Simulation summary

We ran RPBE on r2SCAN+rVV10 geometries on an MFM capacitor at 0 V (ferroelectric: Pca21 Hf0.5Zr0.5O2 (001), both electrodes: Si-terminated CoSi2 (001)) (8 cation planes thick, ordered alloy, fluorite-type CoSi2 strained to fit the film, abrupt single-domain model, polarization counted from cubic fluorite, with 1 O removed for each outermost cation at its top interface) (remark: not checked against measurements; the electrode is strained by up to 5.1%) and found that its difference in electron barrier height averaged over both contacts (upward minus downward polarisation) is -0.60 eV and its energy per unit area for upward polarization relative to downward is 0.76 J m⁻².

We ran RPBE on r2SCAN+rVV10 geometries on a w-Al0.67Sc0.33N(0001) capacitor (Pt(111) electrodes, shorted, V = 0) (8 cation planes thick, ordered alloy with zigzag chains of the rarer cation, fcc Pt strained to fit the film, abrupt single-domain model, with Si in place of all the outermost cations at its top interface) (remark: not checked against measurements; an electrode reconstructed) and found that its difference in electron barrier height averaged over both contacts (upward minus downward polarisation) is 0.13 eV and its energy per unit area for upward polarization relative to downward is 0.71 J m⁻².

When a shorted capacitor of polar (Pca21) Hf0.5Zr0.5O2 (001) between Mo(110) electrodes (8 cation planes thick, ordered alloy, bcc Mo strained to fit the film, abrupt single-domain model, polarization counted from cubic fluorite, with 1/2 O added for each outermost cation at its top interface) is calculated with LDA on r2SCAN+rVV10 geometries (remark: not checked against measurements), the difference in electron barrier height averaged over both contacts (upward minus downward polarisation) is 0.14 eV and the energy per unit area for upward polarization relative to downward is -0.16 J m⁻².

We ran r2SCAN+rVV10 on a w-Al0.67Sc0.33N(0001) capacitor (Al(111) electrodes, shorted, V = 0) (8 cation planes thick, ordered alloy with zigzag chains of the rarer cation, fcc Al strained to fit the film, abrupt single-domain model, with 2/3 N added for each outermost cation at its top interface) (remark: not checked against measurements; an electrode reconstructed) and found that its difference in electron barrier height averaged over both contacts (upward minus downward polarisation) is -0.05 eV, its energy per unit area for upward polarization relative to downward is -0.13 J m⁻² and its first-order estimate of the voltage applied to the top electrode for equal stability of both polarities is 0.06 V.

We ran RPBE on r2SCAN+rVV10 geometries on a polar tetragonal (P4mm) PbTiO3(001) slab between the (001) faces of two short-circuited platinum electrodes (16 cation planes thick, ending in TiO2 below and PbO above, fcc Pt strained to fit the film, abrupt single-domain model) (remark: not checked against measurements; a band edge is near the Fermi level in r2SCAN+rVV10, so carriers may spill into the film) and found that its difference in electron barrier height averaged over both contacts (upward minus downward polarisation) is 0.31 eV.

When a shorted capacitor of tetragonal (P4mm) BaTiO3 (001) between TiC(001) electrodes (16 cation planes thick, ending in TiO2 below and BaO above, rock-salt TiC strained to fit the film, abrupt single-domain model) is calculated with PBEsol on r2SCAN+rVV10 geometries (remark: not checked against measurements; the electrode is strained by up to 8.2%; a band edge may be pinned at the Fermi level; sensitive to the k-mesh; carriers spilled into the film in r2SCAN+rVV10, so barriers and fields reflect a pinned band edge, not the interface), the difference in electron barrier height averaged over both contacts (upward minus downward polarisation) is 0.59 eV.

When FE PbTiO3 (tetragonal, P4mm, (001) orientation) between the Ir-terminated faces of two IrAl(001) electrodes shorted together (16 cation planes thick, ending in TiO2 below and PbO above, CsCl-type IrAl strained to fit the film, abrupt single-domain model) is calculated with TASK on r2SCAN+rVV10 geometries (remark: not checked against measurements; the electrode is strained by up to 8.3%; carriers spilled into the film in r2SCAN+rVV10, so barriers and fields reflect a pinned band edge, not the interface), the difference in electron barrier height averaged over both contacts (upward minus downward polarisation) is 0.62 eV.

When an MFM capacitor at V = 0 (film: Pca21 Hf0.5Zr0.5O2 (001), both electrodes: W (110)) (8 cation planes thick, ordered alloy, bcc W strained to fit the film, abrupt single-domain model, polarization counted from cubic fluorite, with La in place of all the outermost cations and 1/2 O removed for each outermost cation at its top interface) is calculated with LDA on r2SCAN+rVV10 geometries (remark: not checked against measurements), the difference in electron barrier height averaged over both contacts (upward minus downward polarisation) is -0.51 eV and the energy per unit area for upward polarization relative to downward is -0.35 J m⁻².

We ran LDA on r2SCAN+rVV10 geometries on a shorted capacitor of tetragonal (P4mm) BaTiO3 (001) between Ir-ended IrAl(001) electrodes (16 cation planes thick, ending in TiO2 below and BaO above, CsCl-type IrAl strained to fit the film, abrupt single-domain model) (remark: not checked against measurements; the electrode is strained by up to 6.2%; a band edge may be pinned at the Fermi level; carriers spilled into the film in r2SCAN+rVV10, so barriers and fields reflect a pinned band edge, not the interface) and found that its difference in electron barrier height averaged over both contacts (upward minus downward polarisation) is 0.56 eV.

We ran r2SCAN+rVV10 on a polar tetragonal (P4mm) BaTiO3(001) slab between the (001) faces of two short-circuited iridium electrodes (16 cation planes thick, ending in TiO2 below and BaO above, fcc Ir strained to fit the film, abrupt single-domain model) (remark: not checked against measurements; carriers spilled into the film in r2SCAN+rVV10, so barriers and fields reflect a pinned band edge, not the interface) and found that its difference in electron barrier height averaged over both contacts (upward minus downward polarisation) is 0.86 eV and its first-order estimate of the voltage applied to the top electrode for equal stability of both polarities is 1.03 V.

We ran TASK on r2SCAN+rVV10 geometries on an MFM capacitor at V = 0 (film: Pca21 Hf0.5Zr0.5O2 (111), both electrodes: Ru (0001)) (6 cation planes thick, ordered alloy, hcp Ru strained to fit the film, abrupt single-domain model, polarization counted from cubic fluorite, with 1/2 O added for each outermost cation at its top interface) (remark: not checked against measurements) and found that its difference in electron barrier height averaged over both contacts (upward minus downward polarisation) is -0.03 eV.

When (001)-oriented polar orthorhombic Hf0.5Zr0.5O2 (space group Pca2_1) between short-circuited titanium-terminated TiN(111) electrodes (8 cation planes thick, ordered alloy, rock-salt TiN strained to fit the film, abrupt single-domain model, polarization counted from cubic fluorite, with Ti in place of all the outermost cations at its top interface) is calculated with PBEsol on r2SCAN+rVV10 geometries (remark: not checked against measurements; sensitive to spin), the difference in electron barrier height averaged over both contacts (upward minus downward polarisation) is -0.08 eV.

We ran LDA on r2SCAN+rVV10 geometries on tetragonal (P4mm) PbTiO3(001) sandwiched between RuO2-terminated SrRuO3(001) electrodes under short-circuit conditions (17 cation planes thick, ending in PbO, cubic perovskite SrRuO3 strained to fit the film, abrupt single-domain model, with Sr in place of all the outermost cations at its top interface) (remark: not checked against measurements; carriers spilled into the film in r2SCAN+rVV10, so barriers and fields reflect a pinned band edge, not the interface; sensitive to spin; a band edge is near the Fermi level in r2SCAN+rVV10, so carriers may spill into the film) and found that its difference in electron barrier height averaged over both contacts (upward minus downward polarisation) is -0.34 eV.

We ran LDA on r2SCAN+rVV10 geometries on a shorted capacitor of wurtzite Al0.67Sc0.33N (0001) on Ti-ended TiN(111) and under Al(111) (8 cation planes thick, ordered alloy with zigzag chains of the rarer cation, rock-salt TiN and fcc Al strained to fit the film, abrupt single-domain model) (remark: not checked against measurements; the bottom electrode is strained by up to 5.6%; an electrode reconstructed) and found that its difference in electron barrier height averaged over both contacts (upward minus downward polarisation) is -0.55 eV and its energy per unit area for upward polarization relative to downward is -0.81 J m⁻².

When a TiN(001)/P4mm-BaTiO3(001)/TiN(001) capacitor under short-circuit boundary conditions (16 cation planes thick, ending in TiO2 below and BaO above, rock-salt TiN strained to fit the film, abrupt single-domain model) is calculated with PBEsol on r2SCAN+rVV10 geometries (remark: not checked against measurements; the electrode is strained by up to 6.1%; carriers spilled into the film in r2SCAN+rVV10, so barriers and fields reflect a pinned band edge, not the interface; rough, as the potential in the film isn't linear), the difference in electron barrier height averaged over both contacts (upward minus downward polarisation) is 0.17 eV.

We ran PBEsol on r2SCAN+rVV10 geometries on a shorted capacitor of wurtzite Al0.67Sc0.33N (0001) on Pt(111) and under Ti-ended TiN(111) (8 cation planes thick, ordered alloy with zigzag chains of the rarer cation, fcc Pt and rock-salt TiN strained to fit the film, abrupt single-domain model) (remark: not checked against measurements; the top electrode is strained by up to 5.6%) and found that its difference in electron barrier height averaged over both contacts (upward minus downward polarisation) is 0.27 eV and its energy per unit area for upward polarization relative to downward is 2.94 J m⁻².

When tetragonal (P4mm) BaTiO3(001) sandwiched between SrO-terminated SrRuO3(001) electrodes under short-circuit conditions (17 cation planes thick, ending in TiO2, cubic perovskite SrRuO3 strained to fit the film, abrupt single-domain model, with Zr in place of all the outermost cations at its top interface) is calculated with TASK on r2SCAN+rVV10 geometries (remark: not checked against measurements; a band edge is near the Fermi level in r2SCAN+rVV10, so carriers may spill into the film), the difference in electron barrier height averaged over both contacts (upward minus downward polarisation) is 0.39 eV.